Calculated properties

4H-SiC (space group P6$_3$mc), Cr on the Si site, 4H polytype, charge 0, spin 1, on the quasi-cubic site of Si, about C3v symmetry, nucleus: Si with 4 C at 1.88 to 1.89 Å, 3.07 Å from the atom with the most spin, mean of 9 alike
functional: DD-PBE0 on HSE06 geometries
remark: the isotropic part lacks core polarization
Fermi-contact hyperfine coupling a for silicon-29: -15.4 MHz
²⁹Si anisotropic HFCC A$_{aniso}$ (A∥ = A$_{iso}$ + 2A_aniso): -1.13 MHz

HfO$_2$ (polar orthorhombic, No. 29) doped with Al and V on 3.12% and 3.12% of the cation sites respectively, zero external stress, one Hf$_{30}$AlVO$_{64}$ SQS supercell, one domain, index 1 for the long axis and 3 for the polar axis, pointing along P relative to fluorite
functional: r²SCAN+rVV10
clamped-ion piezoelectric constant e33: 0.60 C m⁻²
e33^int: -2.20 C m⁻²
clamped-ion elastic constant C33: 459 GPa

Ge(100)-2×1 surface saturated with H–Ge–Ge–OH dimers, all oriented the same way within a row, C atom (in C6H18HfN3; bonded to 3 H and N; one of 6 alike) of the adsorbed product of the step O-H* + Hf(NMe2)4 → O-Hf(NMe2)3* + HNMe2, at a coverage of 0.78/nm²
functional: r²SCAN+rVV10
remark: the product may have lower forms
minimum bond distance r$_{min}$(C–H): 1.09 Å
distance from C to its farthest bonded H neighbor: 1.10 Å
bond distance R(C–N): 1.45 Å
height relative to the topmost heavy atom of the surface before adsorption: 2.4 Å

amorphous In-Ga-Zn oxide (In:Ga:Zn = 1:3:2), O atom (bonded to 2 Ga and 1 Zn; 3.67 Å from the defect) at an O vacancy holding one H (charge -1; as H on metal; the missing O was bonded to 1 In, 1 Ga and 2 Zn; nearest metals Zn at 1.4 Å, Ga at 1.6 Å, Zn at 2.3 Å, In at 2.4 Å and Ga at 3.4 Å)
functional: DFT-r2SCAN
remark: such values missed their lab check; a learned potential made the glass; it may ionize in a larger cell; metals trap two of the electrons, and in HSE06 such forms are almost never as stable as charge +1
electric quadrupole coupling constant C_Q of the O-17 nucleus: 4.33 MHz
electric field gradient asymmetry parameter: 0.29

pristine RuAl(110), C atom (in CH3; bonded to 3 H, and to 2 Ru of the surface) of reacted GaMe3 (split into CH3Ga (on Ru), CH3 (on Ru) and CH3 (on Al and Ru)), at a coverage of 1.00/nm²
functional: r²SCAN ΔSCF on r²SCAN+rVV10 geometries
remark: its lab check passed, but had no case like this; other products may be lower
binding energy E$_b$ of the carbon 1s level with respect to the Fermi energy after calibration to one experimental line: 283.88 eV

reaction Mo(C6H6)2* + O* → Mo(C6H6)* + cyclo[CH(O)CHCHCHCHCH]* on Mo(110) precovered with 9.1 O per nm², 1.75 nm² surface supercell
functional: harmonic transition-state theory on RPBE//rev-vdW-DF2
remark: the barrier may be far too high, as the path may not begin at the reactant's lowest pose; a lower path, on which other bonds change too, may exist; DFT didn't follow the whole path; may be too fast, as any rise to the separated fragments isn't counted
log10 of the forward rate constant in s⁻¹ at 200 °C, per site at unit coverages: -5.3
log10 of the forward rate constant in s⁻¹ at 300 °C, per site at unit coverages: -2.2
log10 of the forward rate constant in s⁻¹ at 400 °C, per site at unit coverages: 0.0

Hf$_{0.5}$Zr$_{0.5}$O$_2$ (polar orthorhombic, No. 29) doped with In and Nb on 12.5% and 12.5% of the cation sites respectively, mechanically free, single SQS configuration Hf$_{12}$Zr$_{12}$In$_4$Nb$_4$O$_{64}$, uniform polarization flip, spacer layers turn polar and polar layers turn into spacers
functional: r²SCAN+rVV10
remark: another path to the same state is lower
average volume per cation in the transition-state structure: 35.37 Å^3
calculated VBM–CBM gap (at the transition state): 3.87 eV

InGaZnO$_4$ (space group P2/m), Co on the Ga site, Ga and Zn ordered in rows, charge 0, spin 2, about Cs symmetry, nucleus: Ga with 5 O at 1.88 to 2.10 Å, 3.08 Å from the atom with the most spin
functional: DFT-HSE06
remark: the isotropic part lacks core polarization
principal value of A(⁶⁹Ga) closest to zero: -7.02 MHz
intermediate-magnitude principal value of the ⁶⁹Ga hyperfine tensor: -8.26 MHz
largest-magnitude principal value of the ⁶⁹Ga hyperfine tensor: -8.52 MHz

monoclinic (P21/c) ZrO$_2$ where Gd and Ce occupy 12.5% and 6.25% of the cation sites and compensating vacancies occupy 3.12% of the O sites, stress-free, Zr$_{26}$Gd$_4$Ce$_2$O$_{62}$ SQS supercell, one configuration
functional: DFT (LDA)
average low-frequency dielectric constant at constant strain: 20.3
minimum principal static dielectric constant (clamped, constant strain): 18.3
intermediate principal static dielectric constant at constant strain: 20.0
maximum principal static dielectric constant, strain-clamped: 22.5

free pair of neutral titanium and rubidium atoms, zero of energy at infinitely separated atoms, lowest electronic state obtained
functional: scalar-relativistic PBE0
remark: not checked against measurements
two-body interaction energy at 1.2 Å separation: 59.47 eV
two-body interaction energy at 1.3 Å separation: 40.48 eV
two-body interaction energy at 1.4 Å separation: 27.63 eV
two-body interaction energy at 1.5 Å separation: 18.89 eV
two-body interaction energy at 1.6 Å separation: 12.88 eV
two-body interaction energy at 1.8 Å separation: 5.948 eV

pristine CoSi$_2$(111) terminated by a complete Si–Co–Si triple layer, C atom (in CHO; bonded to H and O, and to Co of the surface) of reacted HCOOH (split into OH (on Si) and CHO (on Co and Si)), at a coverage of 0.91/nm²
functional: RPBE ΔSCF on r²SCAN+rVV10 geometries
remark: not checked against measurements; other products may be lower
C 1s CLS after adding the surface's pre-adsorption work function (ref. C bonded to H and 2 O in HCOOH gas): -5.56 eV

ZrO$_2$ (polar orthorhombic, No. 29) doped with Gd and Nb on 12.5% and 12.5% of the cation sites respectively, zero external stress, one Zr$_{24}$Gd$_4$Nb$_4$O$_{64}$ SQS supercell, one domain, index 1 for the long axis and 3 for the polar axis, pointing along P relative to fluorite
functional: DFT-HSE06
remark: not checked against measurements; the polar phase is strongly distorted
effective thin-film piezoelectric constant d33,f, clamped in plane, along c: -7.08 pm/V